First-principles data

Compound & Case & Method & Remark & Result \\
\hline
amorphous InGaZnO4 with 6.9 OH per nm² & reaction [C4H9S]* + Ru(tmm)(CO)3 → [C4H9S]Ru(tmm)(CO)2* + CO (Ru(tmm)(CO)3 = tricarbonyl(trimethylenemethane)ruthenium) at a full inhibitor layer of butanethiol (bound by BuSH + OH* → C4H9S* + H2O; 5.2 per nm²), less one molecule per cell,, 1.16 nm² cell & rev-vdW-DF2//r2SCAN+rVV10 & not checked against measurements; an unconfirmed saddle; one patch of a glass that a learned potential made; the slab has a lower form & transition-state energy (relative to the separated reactants) 1.92 eV; activation barrier (from the adsorbed state) 2.34 eV \\
borophosphosilicate glass with three B and two P to 14 Si (modelled as Si28B6P4O75) & reaction B-O + H2 → B-H + H-O of one molecule with one B-O bond, at one 1.35 Å bond picked as typical, with the attacked B bonded to 3 O, and the leaving O to 1 B and 1 Si at an angle of 149° to the bond & r2SCAN+rVV10 & barely checked against measurements; the glass is a bond-switching model; probably about 0.2 eV too low, to judge by coupled cluster on molecules; the attacked bond doesn't fully break & transition-state energy (relative to the free gas and the empty glass) 2.13 eV; activation barrier (from the molecule's lowest state beside the bond) 2.24 eV \\
amorphous hydrogenated silicon carbide (a-SiC:H) containing 42 at.% hydrogen (Si$_{40}$C$_{44}$H$_{60}$ model) & reaction Si-Si + H2O → Si-OH + H-Si of one molecule with one Si-Si bond, one representative reaction site, Si(a)–Si(b) = 2.4 Å, attacked Si(a) bonded to 1 H, 1 C, 2 Si, leaving Si(b) bonded to 3 C, 1 Si, ∠Si(a)–Si(b)–X = 89°, 111°, 119° & r2SCAN on r2SCAN+rVV10 geometries & barely checked against measurements; the glass is a bond-switching model; probably about 0.2 eV too low, to judge by coupled cluster on molecules & transition-state energy (relative to the free gas and the empty glass) 2.93 eV; activation barrier (from the molecule's lowest state beside the bond) 3.22 eV \\
clean W(110) & reaction Hf(NMe2)4 → C8H23HfN4* + H* (by C-H scission; Hf(NMe2)4 = tetrakis(dimethylamido)hafnium) at a full inhibitor layer of thiophene (bound by thiophene → C4H4S*; 2.7 per nm²), slab cell with a surface area of 1.48 nm² & optB88-vdW//r2SCAN+rVV10 & not checked against measurements & transition-state energy (relative to the separated reactants) -0.04 eV; activation barrier (from the adsorbed state) 1.10 eV; shift of the transition-state energy by the inhibitor (inhibited less uninhibited surface, each at its best site) 2.89 eV; reaction energy (from the separated reactants to the adsorbed products) -0.44 eV \\
clean Mo(110) & reaction [C5H13O2Si]* + Mo(CO)6 → [C5H13O2Si]Mo(CO)5* + CO at a full inhibitor layer of trimethoxy(propyl)silane (bound by Si(nPr)(OMe)3 → SiC5H13O2* + CH2O* + ½ H2; 2.0 per nm²), slab cell with a surface area of 1.54 nm² & r2SCAN+rVV10 & not checked against measurements; the top may be a constrained point on the way into the layer & transition-state energy (relative to the separated reactants) 0.24 eV \\
a-HfO$_{2}$ with an OH site density of 6.7 sites/nm² & reaction O-[C3H9Si]* + MoCl5 → O-MoCl4* + [C3H9Si]Cl at a full inhibitor layer of (dimethylamino)trimethylsilane (bound by SiMe3(NMe2) + H* → SiC3H9* + C2H7N; 2.5 per nm²), less one molecule per cell,, slab cell with a surface area of 1.19 nm² & rev-vdW-DF2//r2SCAN+rVV10 & not checked against measurements; one patch of a glass that a learned potential made; other bonds change too & transition-state energy (relative to the separated reactants) 0.35 eV; activation barrier (from the adsorbed state) 2.17 eV; reaction energy (from the separated reactants to the adsorbed products) -1.86 eV; reaction energy (from the separated reactants to the separated products) -1.24 eV \\
bare Cu(111) & reaction RuCp2 → C10H9Ru* + H* (by C-H scission; RuCp2 = bis(cyclopentadienyl)ruthenium) at a full inhibitor layer of butylphosphonic acid (bound by BuPO3H2 → PC4H10O3* + ½ H2; 5.4 per nm²), less one molecule per cell,, 1.48 nm² cell & r2SCAN+rVV10 & not checked against measurements; a higher saddle may lie on the way; an unconfirmed saddle; the inhibitors move aside, over an unknown barrier; the reference layer relaxed to a lower form & transition-state energy (relative to the separated reactants) 2.98 eV; activation barrier (from the adsorbed state) 3.49 eV; shift of the transition-state energy by the inhibitor (inhibited less uninhibited surface, each at its best site) 2.76 eV \\
clean Ru(0001) & reaction Ru(EtCp)2 → Ru(EtCp)* + EtCp* (Ru(EtCp)2 = bis(ethylcyclopentadienyl)ruthenium), slab cell with a surface area of 1.01 nm² & rev-vdW-DF2//r2SCAN+rVV10 & r2SCAN+rVV10 missed its lab check on barriers; a higher saddle may lie on the way; a structure isn't fully relaxed & transition-state energy (relative to the separated reactants) -0.58 eV \\